Computed values

When Li$_2$InGaS$_4$ (space group I$\bar{4}$2m) is calculated with DFT (PBEsol) (remark: doubtful), the hole effective mass (harmonic mean over directions) is 0.611 m_e.